Computed values

DFT (r2SCAN) predicts that an In atom (with a share of the trapped electrons; neighbours O at 2.06, 2.42 and 2.43 Å; nearest metal Zn at 3.14 Å; 2.84 Å from the defect) at interstitial H (charge -1; as a hydroxyl; nearest metals In at 2.6 Å, In at 2.7 Å, Ga at 2.8 Å, In at 2.8 Å and In at 3.0 Å) in amorphous InGaZnO4 (cooled at 270 K/ps) (remark: a learned potential made the glass; metals trap two of the electrons, and in HSE06 such forms are almost never as stable as charge +1; includes a lasting rearrangement of the glass) has a change in s-orbital occupation in the atomic sphere relative to the same atom in the defect-free structure of 0.29.